When an O atom (bonded to 1 In, 2 Ga and 1 Zn; 3.17 Å from the defect) at an O vacancy holding one H (charge -1; as H on metal; the missing O was bonded to 1 In, 1 Ga and 2 Zn; nearest metals Ga at 1.7 Å, Zn at 2.0 Å, Zn at 2.4 Å, In at 3.1 Å and Ga at 3.2 Å) in non-crystalline InGaZnO₄ is calculated with r2SCAN (remark: not checked against measurements; a learned potential made the glass; it may ionize in a larger cell; metals trap two of the electrons, and in HSE06 such forms are almost never as stable as charge +1; without the cell's charged background, about 0.2 eV higher per unit of positive charge; with the core hole its sign may differ), the initial-state O 1s binding-energy shift (relative to its element's mean in the defect-free film) is 0.73 eV and the initial-state O 1s binding-energy shift (relative to the same atom without the defect) is 0.28 eV.